First-principles data

Task: estimate the r2SCANh result for WTi7Lu15LiO40 (P1).
Answer: mass density 7.08 g/cc and ΔE vs. competing phases 98 meV per atom

Q: What does r2SCAN+U give for CuV2O6 (C2/c)?
A: The mass density is 3.53 g/cc and the ΔE vs. competing phases is 55 meV per atom.

Task: estimate the DFT-r2SCAN result for Ta4WSi3 (I4/mcm).
Answer: mass density 13.33 g/cc, ΔE vs. competing phases 17 meV per atom, cohesive energy Ec 7.29 eV/atom and total DOS at the Fermi energy 0.60 per eV per atom

Task: estimate the r2SCAN+rVV10 result for KLiY2Ge2S6 (P21/m).
Answer: mass density 3.35 g/cc, ΔE vs. competing phases 85 meV per atom and cohesive energy Ec 4.64 eV/atom

Q: What does DFT-r2SCAN give for Y2O2Se (P-3m1)?
A: The mass density is 5.54 g/cc, the ΔE vs. competing phases is -87 meV per atom and the cohesive energy Ec is 6.71 eV/atom.

Task: estimate the DFT-r2SCAN result for Al2MgO4 (R-3m).
Answer: mass density 3.26 g/cc, ΔE vs. competing phases 169 meV per atom and cohesive energy Ec 5.98 eV/atom
In the lab, Al2MgO4 (Fd-3m) shows a density of 3.6 g/cm³ and a cohesive energy of 6.101 eV per atom.

Task: estimate the DFT-r2SCAN result for KLa2AgTe4 (P21/c).
Answer: mass density 5.29 g/cc, ΔE vs. competing phases 17 meV per atom and cohesive energy Ec 4.07 eV/atom

Q: What does BEEF-vdW give for Tl2NdCa (P4/mmm)?
A: The mass density is 8.03 g/cc and the total DOS at the Fermi energy is 0.64 per eV per atom.

Task: estimate the DFT-r2SCAN result for ordered Ba0.5Sr0.5O2 (P-1).
Answer: mass density 5.09 g/cc and cohesive energy Ec 4.60 eV/atom

Q: What does DFT-r2SCAN give for LaP2O2N3 (P21/c)?
A: The mass density is 4.55 g/cc, the ΔE vs. competing phases is -74 meV per atom and the cohesive energy Ec is 5.73 eV/atom.

Q: What does DFT-r2SCAN give for ordered Rb0.5Li0.5O (C2/m)?
A: The mass density is 3.65 g/cc and the cohesive energy Ec is 3.36 eV/atom.

Task: estimate the DFT-r2SCAN result for Cs4Rb8Cu12SbO32As7 (R3m).
Answer: mass density 4.44 g/cc, ΔE vs. competing phases 43 meV per atom and cohesive energy Ec 4.02 eV/atom

Task: estimate the r2SCAN+rVV10 result for Sn2GeI6 (Fddd).
Answer: mass density 4.98 g/cc, ΔE vs. competing phases 20 meV per atom and cohesive energy Ec 2.62 eV/atom

Task: estimate the DFT-r2SCAN result for Os4Ta5Li (C2/m).
Answer: mass density 17.59 g/cc, ΔE vs. competing phases 114 meV per atom, cohesive energy Ec 7.65 eV/atom and total DOS at the Fermi energy 0.45 per eV per atom

Task: estimate the DFT-r2SCAN result for RuBaO3 (P21/m).
Answer: mass density 6.48 g/cc, ΔE vs. competing phases 16 meV per atom and cohesive energy Ec 5.40 eV/atom

Q: What does r2SCAN+rVV10 give for Bi3Cu2I2 (R-3m)?
A: The mass density is 7.69 g/cc, the ΔE vs. competing phases is 260 meV per atom, the cohesive energy Ec is 2.62 eV/atom and the total DOS at the Fermi energy is 0.53 per eV per atom.

Q: What does DFT-r2SCAN give for RhTe2 (Pa-3)?
A: The mass density is 8.66 g/cc, the ΔE vs. competing phases is 37 meV per atom, the cohesive energy Ec is 3.76 eV/atom and the total DOS at the Fermi energy is 0.66 per eV per atom.
Experimentally, it has a density of 8.84 g/cm³ (pyrite, polycrystal).

Task: estimate the DFT-r2SCAN result for LiAlC (R-3m).
Answer: mass density 2.47 g/cc, ΔE vs. competing phases 6 meV per atom and cohesive energy Ec 4.49 eV/atom

Q: What does DFT-r2SCAN give for FeMnVSi (F-43m)?
A: The mass density is 7.25 g/cc, the ΔE vs. competing phases is -29 meV per atom and the cohesive energy Ec is 4.72 eV/atom.

Q: What does DFT-r2SCAN give for Pd2Co (P4/nmm)?
A: The mass density is 10.98 g/cc, the ΔE vs. competing phases is 24 meV per atom, the cohesive energy Ec is 4.29 eV/atom and the total DOS at the Fermi energy is 0.97 per eV per atom.

Q: What does DFT-r2SCAN give for NaHf2N3 (P-3m1)?
A: The mass density is 9.28 g/cc, the ΔE vs. competing phases is -146 meV per atom and the cohesive energy Ec is 6.36 eV/atom.

Q: What does DFT-r2SCAN give for Rh3Y5 (P4/mmm)?
A: The mass density is 6.50 g/cc, the cohesive energy Ec is 5.26 eV/atom and the total DOS at the Fermi energy is 0.829 per eV per atom.

Q: What does DFT-r2SCAN give for YOs3Be2Al6 (P6/mmm)?
A: The mass density is 8.02 g/cc, the ΔE vs. competing phases is 182 meV per atom, the cohesive energy Ec is 5.20 eV/atom and the total DOS at the Fermi energy is 0.25 per eV per atom.

Task: estimate the DFT-r2SCAN result for Sc7Ge3S4 (I4/mmm).
Answer: mass density 4.09 g/cc, ΔE vs. competing phases 22 meV per atom, cohesive energy Ec 5.30 eV/atom and total DOS at the Fermi energy 0.27 per eV per atom

Task: estimate the r2SCAN+rVV10 result for Ba8K3CsO10 (P-3m1).
Answer: mass density 5.10 g/cc, ΔE vs. competing phases 28 meV per atom and cohesive energy Ec 4.63 eV/atom

Task: estimate the DFT-r2SCAN result for IrRhSb (Pnma).
Answer: mass density 14.29 g/cc, cohesive energy Ec 5.13 eV/atom and total DOS at the Fermi energy 0.557 per eV per atom

Task: estimate the r2SCAN+U result for Bi2Ba2O5 (P3121).
Answer: mass density 7.67 g/cc

Q: What does DFT-r2SCAN give for Ho8Al4Ge8H (P4) (no spin)?
A: The mass density is 8.10 g/cc and the total DOS at the Fermi energy is 0.421 per eV per atom.

Task: estimate the r2SCAN+rVV10 result for La7RbSb4Te4 (R-3m).
Answer: mass density 5.95 g/cc, ΔE vs. competing phases 23 meV per atom, cohesive energy Ec 4.89 eV/atom and total DOS at the Fermi energy 0.23 per eV per atom

Task: estimate the DFT-r2SCAN result for Hf4AgHg2N2 (P2/m).
Answer: mass density 13.70 g/cc, ΔE vs. competing phases 43 meV per atom, cohesive energy Ec 5.23 eV/atom and total DOS at the Fermi energy 0.29 per eV per atom

Q: What does DFT-r2SCAN give for Ca2Li2IF5 (P4/nmm)?
A: The mass density is 3.54 g/cc, the ΔE vs. competing phases is 37 meV per atom and the cohesive energy Ec is 4.72 eV/atom.

Q: What does DFT-r2SCAN give for RhZr (Cmcm)?
A: The mass density is 8.95 g/cc, the cohesive energy Ec is 6.40 eV/atom and the total DOS at the Fermi energy is 0.697 per eV per atom.